DFT results

compound, symmetry, system, functional, HSE06 adsorption energy of OH [eV]
(100) monoclinic GaMnO₃ surface, C2/m, slab: large, the study of adsorption in HSE06 (starting from r²SCAN's structures), 1.64